1. GaPtZr in P-62c, point defect Hf(Zr), 1 out of 12: DFT (r2SCAN) substitution energy 0.12 eV
2. Mg5ZnIn2 in C2/m, Cd substituting for In, 1 in 8: DFT (r2SCAN) substitution energy 0.05 eV
3. 1T-TiTe2, point defect Pt(Ti), 1 out of 9: SevenNet-l3i5 (machine-learned potential) (remark: doubtful: it includes the strain energy of another functional's geometry) substitution energy 1.42 eV
4. Cd2GeAs4 in Pnma, Ag substituting for Cd, 1 in 8: DFT (r2SCAN) substitution energy 0.77 eV